{"compound": "wurtzite GaN", "space_group": "P63mc", "system": "B on Ga's site next to a vacancy of Ga, charge -1, spin 1, about C1 symmetry, nucleus: Ga with 4 N at 1.93 to 2.00 Å, 2.0 Å from the atom with the most spin", "method": "DD-PBE0 on HSE06 geometries", "quadrupole coupling eQVzz/h of ⁶⁹Ga [MHz]": 15.8, "net spin on the atom (in its Voronoi cell) [electrons]": -0.004}
{"compound": "monoclinic Ga2O3", "system": "chromium substitutional on gallium (CrGa), charge 0, spin 3/2, on the Ga site with 6 O at a mean 2.00 Å, about Cs symmetry, nucleus: Ga with 4 O at 1.83 to 1.87 Å, 3.34 Å from the atom with the most spin, mean of 2 alike", "method": "r2SCAN on HSE06 geometries", "quadrupole coupling eQVzz/h of ⁶⁹Ga [MHz]": 15.1, "net spin on the atom (in its Voronoi cell) [electrons]": 0.003}
{"compound": "InGaZnO4", "space_group": "P2/m, monoclinic", "system": "cobalt substitutional on gallium (CoGa), Ga and Zn ordered in rows, charge 0, spin 2, about Cs symmetry, nucleus: Ga with 5 O at 1.88 to 2.10 Å, 3.08 Å from the atom with the most spin", "method": "HSE06", "quadrupole coupling eQVzz/h of ⁶⁹Ga [MHz]": 6.12, "field-gradient asymmetry η": 0.57, "net spin on the atom (in its Voronoi cell) [electrons]": -0.002, "net s spin on the atom (in its PAW sphere) [electrons]": -0.002, "net p spin on the atom (in its PAW sphere) [electrons]": -0.001}